DFT results

According to transition-state theory on optB88-vdW//r2SCAN+rVV10, the reaction MoCl5 → MoCl4* + Cl* at a full inhibitor layer of acetic acid (bound by AcOH + OH* → C2H3O2* + H2O; 4.1 per nm²) on native oxide of molybdenum, modeled as amorphous MoO₃ with 4.1 OH per nm² (1.46 nm² supercell, gas pressure 10 Pa) (remark: not checked against measurements; a structure isn't fully relaxed; from a constrained structure, not a true saddle; may be too low, as electrons probably enter the slab's coarsely sampled conduction band; one patch of a glass that a learned potential made; the reference layer relaxed to a lower form; the top may be a constrained point on the way into the layer; with estimated vibrations) has a Arrhenius activation energy of the reaction from the adsorbed state (400 °C) of 0.54 eV, a log10 of the rate constant of the reaction from the adsorbed state in s⁻¹ (400 °C) of 9.2 and a log10 of the forward rate per site in s⁻¹, ignoring the reverse reaction (400 °C) of 3.6. At the transition-state theory on rev-vdW-DF2//r2SCAN+rVV10 level, the reaction Mo(C6H6)* + H2 → Mo(H2)* + C6H6 (with the co-reactant's H-H bond parted) on AlN(0001), with NH2 on three in four of the top Al atoms and NH3 on the rest, carrying the product of Mo(C6H6)2 → Mo(C6H6)* + C6H6 (1.00 nm² supercell, gas pressure 10 Pa) (remark: not checked against measurements; a lower path may exist; from a constrained structure, not a true saddle; its electronic state is in doubt; the polar slab has an unscreened field; the precursor's own reaction is doubtful; with estimated vibrations) shows a Arrhenius activation energy of the reaction from the adsorbed state (250 °C) of 1.74 eV, a log10 of the rate constant of the reaction from the adsorbed state in s⁻¹ (250 °C) of -6.8 and a log10 of the reaction probability per collision (250 °C) of -18.5. At the transition-state theory on optB88-vdW//r2SCAN+rVV10 level, the reaction Mo(CO)2(NO)* + H2 → Mo(CO)(NO)(H2)* + CO on methylated amorphous SiO2 (a model of SiOCH), with 2.8 Si-CH3 and 1.4 OH per nm², carrying the product of O-H* + Mo(MeCp)(CO)2(NO) → O-Mo(CO)2(NO)* + MeCpH (1.45 nm² supercell, gas pressure 10 Pa) (remark: not checked against measurements; a lower path may exist; one patch of a glass that a learned potential made; the slab may have a lower form) shows a Arrhenius activation energy of the reaction from the adsorbed state (250 °C) of 1.84 eV, a log10 of the rate constant of the reaction from the adsorbed state in s⁻¹ (250 °C) of -4.8, a log10 of the reverse rate constant in s⁻¹ (250 °C) of 6.2 and a log10 of the reaction probability per collision (250 °C) of -20.0. At the transition-state theory on optB88-vdW//r2SCAN+rVV10 level, the reaction O-H* + InCp → O-In* + CpH (InCp = (cyclopentadienyl)indium) at a full inhibitor layer of (dimethylamino)trimethylsilane (bound by SiMe3(NMe2) + H* → SiC3H9* + C2H7N; 2.7 per nm²), less one molecule per cell, on OH-terminated amorphous Al₂O₃ (7.2 OH nm⁻²) (1.11 nm² supercell, gas pressure 10 Pa) (remark: not checked against measurements; one patch of a glass that a learned potential made; the slab has a lower form; with estimated vibrations) shows a Arrhenius activation energy of the reaction from the adsorbed state (250 °C) of 0.60 eV, a log10 of the rate constant of the reaction from the adsorbed state in s⁻¹ (250 °C) of 6.6, a log10 of the reverse rate constant in s⁻¹ (250 °C) of 2.6, a Arrhenius activation energy of desorption of the gaseous product (250 °C) of 0.61 eV, a log10 of the rate constant of desorption of the gaseous product in s⁻¹ (250 °C) of 10.4 and a log10 of the reaction probability per collision (250 °C) of -0.7. At the transition-state theory on rev-vdW-DF2//r2SCAN+rVV10 level, the reaction Ru(chd)(CO)3 → Ru(chd)(CO)2* + CO* (Ru(chd)(CO)3 = tricarbonyl(1,3-cyclohexadiene)ruthenium) at a full inhibitor layer of aniline (bound by aniline → C6H6N* + ½ H2; 4.5 per nm²) on pristine TiN(100) (1.78 nm² supercell, gas pressure 10 Pa) (remark: not checked against measurements; from a constrained structure, not a true saddle; with estimated vibrations) shows a Arrhenius activation energy of the reaction from the adsorbed state (250 °C) of 4.75 eV, a log10 of the rate constant of the reaction from the adsorbed state in s⁻¹ (250 °C) of -34.4 and a log10 of the reaction probability per collision (250 °C) of -49.4. According to transition-state theory on r2SCAN+rVV10, the reaction MoO2(acac)2 → C10H13MoO6* + H* (by C-H scission; MoO2(acac)2 = bis(acetylacetonato)dioxomolybdenum) at a full inhibitor layer of acetylacetone (enol) (bound by Hacac → C5H7O2* + ½ H2; 2.7 per nm²), less one molecule per cell, on W (110), bare (1.48 nm² supercell, gas pressure 10 Pa) (remark: not checked against measurements; with estimated vibrations) has a Arrhenius activation energy of the reaction from the adsorbed state (250 °C) of 0.44 eV, a log10 of the prefactor of the reaction from the adsorbed state in s⁻¹ (250 °C) of 13.1, a log10 of the rate constant of the reaction from the adsorbed state in s⁻¹ (250 °C) of 8.9, a log10 of the reverse rate constant in s⁻¹ (250 °C) of 7.6 and a log10 of the reaction probability per collision (250 °C) of 0.0. According to transition-state theory on optB88-vdW//r2SCAN+rVV10, the reaction Ru(EtCp)2 → C14H17Ru* + H* (by C-H scission; Ru(EtCp)2 = bis(ethylcyclopentadienyl)ruthenium) at a full inhibitor layer of 1,2,4-triazole (bound by triazole → C2H2N3* + ½ H2; 5.4 per nm²), less one molecule per cell, on Cu (111), bare (1.48 nm² supercell, gas pressure 10 Pa) (remark: not checked against measurements; an unconfirmed saddle; the inhibitors move aside, over an unknown barrier; with estimated vibrations) has a Arrhenius activation energy of the reaction from the adsorbed state (250 °C) of 2.10 eV, a log10 of the rate constant of the reaction from the adsorbed state in s⁻¹ (250 °C) of -6.4, a log10 of the reverse rate constant in s⁻¹ (250 °C) of 8.1 and a log10 of the reaction probability per collision (250 °C) of -16.6. At the transition-state theory on optB88-vdW//r2SCAN+rVV10 level, the reaction CoCp2 → C10H9Co* + H* (by C-H scission; CoCp2 = bis(cyclopentadienyl)cobalt) at a full inhibitor layer of (dimethylamino)trimethylsilane (bound by SiMe3(NMe2) → SiC5H14N* + ½ H2; 1.9 per nm²), less one molecule per cell, on bare Ru(0001) (1.57 nm² cell, gas at 10 Pa) (remark: not checked against measurements; an unconfirmed saddle; with estimated vibrations) shows a Arrhenius activation energy of the reaction from the adsorbed state (250 °C) of 0.29 eV, a log10 of the rate constant of the reaction from the adsorbed state in s⁻¹ (250 °C) of 10.3, a log10 of the reverse rate constant in s⁻¹ (250 °C) of 6.8 and a log10 of the reaction probability per collision (250 °C) of 0.0. According to transition-state theory on HSE06-D3(BJ)//r2SCAN+rVV10, the reaction O-H* + Ru(tmm)(CO)3 → O-Ru(CO)3(tmm·H)* (Ru(tmm)(CO)3 = tricarbonyl(trimethylenemethane)ruthenium) at a full inhibitor layer of (dimethylamino)trimethylsilane (bound by SiMe3(NMe2) + H* → SiC3H9* + C2H7N; 2.3 per nm²) on hydroxylated rutile SnO₂(110), with 4.7 terminal OH and 4.7 bridging OH per nm² (1.29 nm² supercell, gas pressure 10 Pa) (remark: not checked against measurements; from a constrained structure, not a true saddle; other bonds change too; sensitive to the slab's thickness; with estimated vibrations) has a Arrhenius activation energy of the reaction from the adsorbed state (250 °C) of 3.49 eV, a log10 of the rate constant of the reaction from the adsorbed state in s⁻¹ (250 °C) of -20.7 and a log10 of the reaction probability per collision (250 °C) of -35.0. At the transition-state theory on HSE06-D3(BJ)//r2SCAN+rVV10 level, the reaction Ru(cymene)(chd) → C16H21Ru* + H* (by C-H scission, and then H2O leaves to the gas, taking the surface's OH with it; Ru(cymene)(chd) = (1,3-cyclohexadiene)(p-cymene)ruthenium) on Cu₂O(100) with bridging OH at an areal density of 5.6/nm², standing in for copper's native oxide (1.43 nm² supercell, gas pressure 10 Pa) (remark: r2SCAN+rVV10 missed its lab check on sticking probabilities; a lower path may exist; crowded by its periodic images) shows a Arrhenius activation energy of the reaction from the adsorbed state (250 °C) of 1.58 eV and a log10 of the rate constant of the reaction from the adsorbed state in s⁻¹ (250 °C) of -2.7. At the transition-state theory on optB88-vdW//r2SCAN+rVV10 level, the reaction Ta(NMe2)5 → Ta(NMe2)4* + NMe2* (Ta(NMe2)5 = pentakis(dimethylamido)tantalum) at a full inhibitor layer of aniline (bound by aniline → C6H6N* + ½ H2; 3.9 per nm²) on bare cubic TaN(100), distorted (1.54 nm² supercell, gas pressure 10 Pa) (remark: not checked against measurements; a structure isn't fully relaxed; from a constrained structure, not a true saddle; its electronic state is in doubt; the ideal slab's distortion is peculiar to this cell; with estimated vibrations) shows a Arrhenius activation energy of the reaction from the adsorbed state (250 °C) of 6.61 eV, a log10 of the rate constant of the reaction from the adsorbed state in s⁻¹ (250 °C) of -53.5 and a log10 of the reaction probability per collision (250 °C) of -65.4. At the transition-state theory on ωB97M-V//r2SCAN+rVV10 level, the reaction O-H* + Ru(EtCp)2 → O-Ru(EtCp)* + EtCpH (Ru(EtCp)2 = bis(ethylcyclopentadienyl)ruthenium) at a full inhibitor layer of (dimethylamino)trimethylsilane (bound by SiMe3(NMe2) + H* → SiC3H9* + C2H7N; 2.5 per nm²), less one molecule per cell, on amorphous Si₂N₂O surface terminated with 1.7 NH₂, 3.4 OH and 3.4 NH groups per nm² (1.18 nm² supercell, gas pressure 10 Pa) (remark: not checked against measurements; its edge-sharing tetrahedra may be unusually reactive; one patch of a glass that a learned potential made; the slab has a lower form; with estimated vibrations) shows a Arrhenius activation energy of the reaction from the adsorbed state (250 °C) of 3.00 eV, a log10 of the rate constant of the reaction from the adsorbed state in s⁻¹ (250 °C) of -16.1, a log10 of the reverse rate constant in s⁻¹ (250 °C) of 8.3 and a log10 of the reaction probability per collision (250 °C) of -26.6.